Task: estimate the CCSD(T)//ωB97X-D3(BJ) result for the ligand redistribution GeH3Cl(g) + AlH3(g) → GeH4(g) + AlH2Cl(g) (remark: not checked against measurements; its basis overbinds saddles with such heavy atoms, so the barrier is probably too low).
Answer: Δ‡H at 298 K (singlet PES, referenced to separated reactants) -0.4 kJ/mol

Task: estimate the ωB97M-V//ωB97X-D3(BJ) result for the addition OsO4(g) + HBr(g) → OsO3(OH)Br(g) (remark: not checked against measurements).
Answer: Δ‡H at 298 K (singlet PES, referenced to separated reactants) 86.2 kJ/mol

Q: What does PBE0-D3(BJ)//ωB97X-D3(BJ) give for VCl4 + SiH3N(CH3)2 → V(N(CH3)2)Cl3 + SiH3Cl (ligand exchange, gas phase) (remark: not checked against measurements)?
A: The activation enthalpy at 298 K relative to the separated reactants on the doublet surface is 15.9 kJ/mol.

Task: estimate the PBE0-D3(BJ)//ωB97X-D3(BJ) result for the gas-phase protolysis Pt(MeCp)(CH3)3 + CH3C(O)OH → Pt(CH3C(O)O)(CH3)3 + MeCpH (MeCpH: 1-methylcyclopentadiene) (remark: the same calculation in ωB97M-V missed its lab check on activation energies; part of the path wasn't followed, so the barrier may be higher).
Answer: Δ‡H at 298 K (singlet PES, referenced to separated reactants) 59.2 kJ/mol